According to PBEsol, AgGaSe₂ in Pna2₁, #33 has a formation energy of -0.41 eV per atom. Measurements on AgGaSe2 (I-42d) find a formation enthalpy of -239.4 kJ/mol (298 K, EMF).
According to PBEsol, CaCoSi(100) surface in P4/nmm, #129 (thickness t = 17.4 Å) has a surface energy of 1.41 J/m².
According to r2SCAN, the neutral O vacancy (V_O) (site 2 of 3) in SrPO₃F in P2₁/c, #14 (24-atom supercell, referenced to the pure elements) has a formation energy of 4.66 eV.
According to OFR2, a neutral As-on-Ti antisite (5-fold site) in ScTi3As2 in I4mm (30-atom cell) has a density of states within about 0.4 eV of the Fermi level of 0.845 states/eV per atom.
At the r2SCAN level, Cr substituting for Si (9-fold site) in Ta5Si3 in Fmmm (1 in 12) shows a density of states within about 0.4 eV of the Fermi level of 0.400 states/eV per atom.
At the PBEsol level, a neutral native Ca interstitial (Caᵢ) in BaCaGa in P4/nmm, #129 (24-atom supercell, referenced to the pure elements) shows a formation energy of 0.28 eV.
According to MACE-MPA-0 (machine-learned potential), YGa₃Al₂(101̄0) surface in P3̄m1, #164 (thickness t = 3.9 Å) has a surface energy of 0.97 J/m².
At the r2SCAN level, neutral Ni on the Si site (Ni_Si) in Ni₂Si in Pmmn, #59 (periodic cell with 36 atoms) shows a mean outward shift of the defect site's first shell of neighbours of 0.009 Å and a largest shift of a host atom of 0.223 Å.
According to r2SCAN+SOC, Cs incorporated on the Ba sublattice (Cs_Ba) (site 1 of 3) in Ba₆Ga₂O in P2₁/c, #14 (1 out of 24) has a density of states within about 0.4 eV of the Fermi level of 0.885 states/eV per atom.
According to LDA, the neutral F vacancy (V_F) (6-fold site) in Rb₂PdF₅ in P4/mmm, #123 (32-atom supercell, referenced to the pure elements) has a formation energy of 3.14 eV.
At the rMS-RPBEl level, Ba₂Y₂AgAuTe₆ in Amm2, #38 shows a volume of 33.0 Å³ per atom.
At the GAM level, BaRuCoO₅ in C2/c, #15 (remark: doubtful: the moment doesn't fit the electron count, so bands are partly filled on this k-mesh) shows a calculated gap between filled and empty levels of 0.000 eV.
At the PBEsol level, Mg₂TeS in Cm, #8 shows a shear modulus (Hill average) of 12.96 GPa, a Young's modulus (Hill average) of 35.26 GPa, an energy of mixing from MgTe and MgS in the P63mc structure of 48.30 meV/atom, a Poisson's ratio (Hill average) of 0.360, a longitudinal speed of sound in a polycrystal of 4.332 km/s and a transverse speed of sound in a polycrystal of 2.026 km/s.
According to HSE06, a (010)-oriented film of Au₃In₂Sn (around 8 Å in thickness, indices relative to the ordered structure's axes, outermost In exchanged for Ag) has a calculated band gap of 0.00 eV.
According to WC, Pb incorporated on the Ti sublattice (Pb_Ti) in Ti₄O₅ in I4/m, #87 (1 out of 16) has a density of states within about 0.4 eV of the Fermi level of 0.474 states/eV per atom.
At the r2SCAN level, SrCo₂GeN(100) surface in Cmcm, #63 (thickness t = 7.8 Å) shows a mean distance to the nearest neighbour of 2.035 Å, a distance between the film's outermost nuclei of 6.104 Å and a shortest distance between two atoms of 1.670 Å.
According to r2SCAN, Bi incorporated on the Sb sublattice (Bi_Sb) (6-fold site) in KV₃Sb₅ in P6/mmm, #191 (1 out of 15) has a substitution energy of 0.71 eV.
At the HSE06 level, TiNbWAl(110) surface in F4̄3m, #216 (thickness t = 4.5 Å) (remark: doubtful: it includes the strain energy of another functional's geometry) shows a surface energy of 2.42 J/m².
According to HSE06, S incorporated on the O sublattice (S_O) (site 1 of 3) in ScMnO₃ in P2₁/c, #14 (1 out of 24) (remark: not the ground state) has a calculated widest gap near the Fermi level of 2.414 eV, a calculated gap between filled and empty levels of 2.414 eV, a net spin moment of the cell of 32 μB and a largest spin moment on one atom of 3.509 μB.
According to HSE06, TiSn₃SSe₇ in P3m1, #156 has a calculated widest gap near the Fermi level of 0.766 eV and a calculated gap between filled and empty levels of 0.766 eV.
According to vdW-DF-cx, the neutral Zn vacancy (V_Zn) (site 1 of 3) in MgZnO₂ in Pmm2, #25 (periodic cell with 32 atoms) has a net spin moment of the cell of 2 μB and a largest spin moment on one atom of 0.417 μB.
At the r2SCAN level, Sn incorporated on the Sb sublattice (Sn_Sb) (site 2 of 2) in In₃GaP₂Sb₂ in P1, #1 (1 out of 8) shows a lattice constant a of 4.238 Å, a lattice constant b of 7.524 Å, a lattice constant c of 7.579 Å, a mean distance from the doped site to its 4 nearest neighbours of 2.744 Å and a change in volume per atom of -0.352 %.
At the HSE06 level, Cl substituting for Br in a sheet of Cu2MoBr6 (1 in 24) shows a calculated widest gap near the Fermi level of 0.701 eV, a calculated gap between filled and empty levels of 0.618 eV, a net spin moment of the cell of 8 μB and a largest spin moment on one atom of 1.689 μB.
At the LDA level, PtNi₂(010) surface in Cmcm, #63 (thickness t = 11.0 Å) shows a work function of 5.67 eV.